missing oxygen atom in amorphous In-Ga oxide with an In-to-Ga atomic ratio of 1:1, sample #2, 180 atoms
functional: HSE06 (relaxed in HSE06) + transition-state theory with r2SCAN prefactors
remark: a learned potential made the glass; not checked against measurements; corrected for the glass's own relaxation
lg(D / cm² s⁻¹) at 100 °C, Fermi level at E_C, with trapping at charge 0: -17.1
lg(D / cm² s⁻¹) at 200 °C, Fermi level at E_C, with trapping at charge 0: -13.8
lg(D / cm² s⁻¹) at 300 °C, Fermi level at E_C, with trapping at charge 0: -11.7
lg(D / cm² s⁻¹) at 400 °C, Fermi level at E_C, with trapping at charge 0: -10.3

isolated O⁰–Cr⁰ atom pair, lowest electronic state found, interaction energy divided by the bare nuclear Coulomb repulsion
functional: scalar-relativistic r2SCAN
remark: not checked against measurements
screening function Φ(R = 0.4 Å): 0.118
screening function Φ(R = 0.45 Å): 0.0963
screening function Φ(R = 0.5 Å): 0.0771
screening function Φ(R = 0.6 Å): 0.0478
screening function Φ(R = 0.7 Å): 0.0294
screening function Φ(R = 0.8 Å): 0.0183

adsorbed CO on the Si-terminated (112) surface of tetragonal MoSi2, slab area 1.24 × 10⁻¹⁴ cm² per cell
functional: r2SCAN+rVV10//rev-vdW-DF2
remark: not checked against measurements; at best metastable in rev-vdW-DF2; lies above a mixture of thinner and denser layers in rev-vdW-DF2
coverage-averaged adsorption energy at 12.9/nm², per adsorbate, negative when stable: -0.44 eV

O-adsorbed Al(110) (θ = 8.9 O/nm², initially adsorbate-free surface), removal of one surface atom as AlO(g), periodic surface cell, 0.90 nm² in area
functional: RPBE//r2SCAN+rVV10
remark: not checked against measurements; a rebuilt layer, which a real surface needn't reach; an upper bound
minimum removal energy over the sites sampled, any ligands coming from the surface: 4.97 eV

Σ85 (760)[001] symmetric tilt grain boundary in fcc Ir
functional: DFT (r2SCAN)
remark: a lower structure may exist; may depend on the cell's size
distance from the centre of the largest interstitial void to the nearest atomic nucleus: 2.05 angstrom

rutile TiO2 with 1 Nd for Ti and 1 Ta for Ti in 8 formula units, lowest arrangement found, stress-free, space group P1
functional: r2SCAN+rVV10
remark: not checked against measurements; functionals give different forms of the rutile cell; 4f levels left out
O weight at the valence band maximum (VBM): 0.98
Ti character of the CBM: 0.92
O character of the CBM: 0.05

polar orthorhombic (Pca21) HfO2 with Y on 6.25% of the cation sites, Sc on 6.25% of the cation sites and compensating vacancies on 3.12% of the O sites, stress-free, one quasi-random Hf28Y2Sc2O62 cell
functional: r2SCAN+rVV10
remark: not checked against measurements
cell parameter a: 5.233 angstrom
unit-cell dimension along the b axis: 5.032 angstrom
unit-cell dimension along the c axis: 5.085 angstrom

baddeleyite-type HfO2, Co interstitial, charge +2, spin 1/2, about Ci symmetry, nucleus: Hf with 7 O at 2.02 to 2.27 Å, 4.69 Å from the atom with the most spin, mean of 2 alike
functional: hybrid DFT (HSE06)
remark: hardly checked against measurements for such a metal; the isotropic part lacks core polarization
A_iso(¹⁷⁷Hf): 2.81 MHz
¹⁷⁷Hf anisotropic hyperfine parameter b (A∥ = a + 2b): 0.43 MHz

Si(100)-(2×1) surface with every surface dimer terminated by one H per atom, etch step (*O)(*Si)(*SiH)SiF + HF(g) + H2O(g) → (*O)(*Si)SiF2 + *SiH2 + H2O(g) (HF breaking the Si-Si dimer bond, with H2O as the proton's relay; O inserted in one of its back bonds), periodic surface cell, 1.18 nm² in area
functional: r2SCAN+rVV10
remark: not checked against measurements
initial-state coadsorption energy E_coads for both molecules (negative values indicate binding): -0.95 eV
ΔE_r from isolated reactants to desorbed products: -1.94 eV
ΔE_rxn (separated reactants → adsorbed products, before desorption): -2.17 eV
E_des of the gaseous product: 0.24 eV

NHNH(ads) on O-precovered Ru(0001) with an O areal density of 11.8 × 10^14 cm⁻², slab area 1.02 × 10⁻¹⁴ cm² per cell
functional: optB88-vdW//rev-vdW-DF2
remark: the same calculation in rev-vdW-DF2 missed its lab check on clean surfaces
adsorbate binding energy (negative = attractive): -1.36 eV
shift in adsorption energy vs. the clean surface (positive if weaker): 1.14 eV

aqueous cleavage of the Al-N bond of Al(OH)2(H2O)-NHAl(OH)2(H2O) (a cluster model of AlN) by H2O2 (keeping its O-O bond), 3 additional explicit water molecules, 1 M etchant, pathway in which the metal first binds the incoming group
functional: LC-ωPBE-D3(BJ)/SMD//B3LYP-D4
remark: this method missed its lab check; the metal has fewer neighbors than in many solids, so may react far more easily than its film; the metal may hold too few waters; ωB97M-V's barriers on metals are below measured ones; forms with a further bridge, which can be much lower, were left out
overall free-energy barrier ΔG‡ (25 °C, largest climb from the reactants or any earlier minimum): 64.2 kJ mol⁻¹
decadic logarithm of the Eyring–Polanyi rate per bond in s⁻¹ at 25 °C with etchant at 1 mol dm⁻³: 1.5

amorphous form of InGaZnO4, O atom (neighbours Zn at 1.85 Å (which has 3 O), Ga at 1.92 Å (4 O), Zn at 2.14 Å (4 O), In at 2.41 Å (6 O); 1.92 Å from the defect) at an O vacancy (charge +2; the missing O was bonded to 1 Ga and 2 Zn; nearest metals Zn at 2.0 Å, Zn at 2.0 Å, Ga at 2.6 Å, Ga at 2.9 Å and In at 3.7 Å)
functional: DFT (r2SCAN)
remark: not checked against measurements; a learned potential made the glass; includes a lasting rearrangement of the glass; without the cell's charged background, about 0.2 eV higher per unit of positive charge; with the core hole its sign may differ
initial-state O 1s core-level binding energy shift relative to the O average in the defect-free film: 0.35 eV
O 1s binding energy shift in the initial-state approximation, relative to the same atom without the defect: 0.92 eV